D022 NbPd<sub>3</sub> was studied in r²SCAN, where its DOS near E<sub>F</sub> (about ±0.4 eV) equals 0.464 states/eV per atom.
The (11-20) surface of Ga4AlP5 (R3m) (5.8 Å film) was studied in GGA-PBEsol, where its mean NN distance equals 2.336 angstrom, its distance between the top and bottom atomic planes of the slab equals 4.269 angstrom and its shortest nearest-neighbor distance equals 2.315 angstrom.
Within SevenNet-l3i5 (machine-learned potential), WMoO<sub>6</sub> (P4mm) is found to have a V/N of 14.5 Å^3/atom.
Within PW91, P replacing Se in MgHgSeTe (R3m) (1 in 7) (remark: doubtful: it includes the strain energy of another functional's geometry) is found to have a substitutional energy of 1.90 eV.